DFT results

With DFT-LDA, we obtain for a sheet of HfZrSeS5 [Pm] (1 layer) (remark: doubtful: it includes the strain energy of another functional's geometry) an energy of formation of -1.41 eV/atom.
With AM05, we obtain for a germanium substitutional on indium in cubic LiIn<sub>3</sub> [Pm-3m] (1 in 24) a density of states within about 0.4 eV of the Fermi level of 0.373 states/eV per atom.
Calculations on the (11-20) surface of GaAl3O6 [R-3] (4.8 Å film) with GGA-PBEsol yield an electron affinity of 4.04 eV.
With rev-vdW-DF2, we obtain for a (100) slab of tetragonal YRh<sub>2</sub>Ge<sub>2</sub> [I4/mmm] (8.2 Å film) (remark: doubtful: it includes the strain energy of another functional's geometry) a surface energy of 1.76 J/m2.
With PBE+D3(BJ), we obtain for a phosphorus substitutional on sulfur (site 2 of 8) in triclinic Ta<sub>2</sub>WMoS<sub>8</sub> [P1] (1 in 16) a density of states within about 0.4 eV of the Fermi level of 0.468 states/eV per atom.
With GGA-PBE, we obtain for the (001) surface of Zr2Ag [I4/mmm] (12.1 Å film) a surface energy of 2.31 J/m2.
Calculations on neutral boron on the lithium site in orthorhombic LiB<sub>2</sub>C<sub>4</sub> [Amm2] (28-atom cell, from the pure elements) with GGA-PBEsol yield a defect formation energy of 1.76 eV.
With PBE0@PBE, we obtain for an arsenic substitutional on sulfur (next to 1 Ca and 3 Cd) in trigonal CdHgCa<sub>2</sub>S<sub>4</sub> [P3m1] (1 in 16) a calculated widest gap near the Fermi level of 1.641 eV, a calculated gap between filled and empty levels of 1.641 eV, a net spin moment of the cell of 1 μB and a largest spin moment on one atom of 0.274 μB.
With DFT-LDA, we obtain for a sheet of GeSb2S2Te2 [R3m] (1 layer) a cleavage energy of 0.36 J/m2.
With DFT-LDA, we obtain for TiVMn2B2 [Fmm2] a net moment of 0.12 μB/atom.
With HSE06@PBE, we obtain for the (110) surface of rock-salt BaSe [Fm-3m] (11.6 Å film) a calculated smallest direct gap of 2.363 eV. In experiments on bulk BaSe (NaCl type, Fm-3m), the smallest direct gap is 3.66 eV (single crystal, 2 K, direct gap at X point).
With GGA-PBE, we obtain for a 2D slab of Hf<sub>2</sub>ZrSe<sub>3</sub>S<sub>2</sub>Te a calculated band gap of 0.19 eV.
Calculations on HfTi2Ta2NbN6 [Pmm2] with r²SCAN (remark: doubtful: the cell and its end members may not have kept one structure) yield an energy of mixing from HfTi2Nb3N6 and HfTi2Ta3N6 in the Pmm2 structure of -2.808 meV/atom.
With r²SCAN, we obtain for In substituting for Cd in CdHgZnTe3 [P3m1] (1 in 4) a lattice constant a of 4.551 Å, a lattice constant c of 11.21 Å, a mean distance from the doped site to its 4 nearest neighbours of 2.875 Å and a change in volume per atom of 1.399 %.
Calculations on a sheet of CdHfCl6 [R3] (3 layers) with DFT-LDA (remark: doubtful: the reference from which the result counts may be unsound) yield an electron affinity of 4.67 eV.
With MACE-MPA-0 (machine-learned potential), we obtain for a neutral germanium vacancy (site 2 of 2) in monoclinic ordered Ge<sub>0.3</sub>Si<sub>0.7</sub> [C2] (40-atom cell, Ge-rich) a defect formation energy of 2.56 eV.
With GGA-PBE, we obtain for the (10-10) surface of wurtzite AlAs [P63mc] (6.9 Å film) an ionization energy of 5.39 eV. As measured, AlAs (F-43m) has an ionisation energy of 6 eV.
Calculations on a (10-10) slab of AlN (aluminium nitride) (8.1 Å film) with PBE0@PBE yield an ionization energy of 6.92 eV. Experiment gives AlN (P63mc) an ionisation energy of 9.5 eV (air-exposed epitaxial film, unchanged after sputter and anneal, synchrotron ARUPS).
With r²SCAN, we obtain for a neutral copper interstitial defect in trigonal ordered GaAs<sub>0.5</sub>Sb<sub>0.5</sub> [P3m1] (36-atom cell, from the pure elements) a defect formation energy of 1.68 eV.
Calculations on a (11-20) slab of trigonal GaAl<sub>2</sub>Sb<sub>3</sub> [P3m1] (6.6 Å film) with GGA-PBE yield an ionization energy of 4.79 eV.
Calculations on orthorhombic YSc<sub>2</sub>AlN<sub>4</sub> [Pmmm] with PBE+D2 yield an energy of formation of -1.67 eV/atom.
With PET-OMAD-S (machine-learned potential), we obtain for a (010) slab of orthorhombic ordered Zr<sub>0.5</sub>Ti<sub>0.5</sub>Si<sub>2</sub> [Amm2] (7.2 Å film) a surface energy of 1.99 J/m2.
Calculations on orthorhombic Zn<sub>3</sub>Ag [Imm2] with GGA-PBEsol yield a calculated band gap of 0.00 eV. Experiment gives Ag0.25Zn0.75 (alloy, P63/mmc) a band gap of 0 eV (a metal, no gap).
With WC, we obtain for AlB2-type HfB2 [P6/mmm] a density of states within about 0.4 eV of the Fermi level of 0.090 states/eV per atom.
Calculations on a (100) slab of tetragonal rutile vanadium(IV) oxide (11.3 Å film) with GGA-PBEsol yield a work function of 5.67 eV. Measurements on VO2 (P21/c) find a work function of 4.81 eV.
Calculations on a neutral Ru-on-Os antisite in OsRuAl4 [C2/m] (36-atom cell) with LAK yield a calculated widest gap near the Fermi level of 0.258 eV and a calculated gap between filled and empty levels of 0.258 eV.
With r²SCAN, we obtain for the (100) surface of LiSiNO [Pca21] (5.2 Å film) an ionization energy of 6.05 eV.
With HSE03, we obtain for a neutral tellurium vacancy (site 1 of 6) in a sheet of Bi<sub>3</sub>SbTe<sub>6</sub> (20-atom cell) an electron affinity of 4.25 eV.
With SevenNet-l3i5 (machine-learned potential), we obtain for GaAlP2 [P-4m2] a bulk modulus of 81 GPa.
With GGA-PBEsol, we obtain for the (11-20) surface of CdHgTe2 [P3m1] (11.5 Å film) a calculated band gap of 0.92 eV.
With PET-OMat-S (machine-learned potential), we obtain for Pt10Cd2AsP [I4/mmm] a volume of 16.4 Å³/atom.
With GGA-PBE, we obtain for a (100) slab of orthorhombic FeBiI [Pmn2<sub>1</sub>] (3.7 Å film) a work function of 4.20 eV.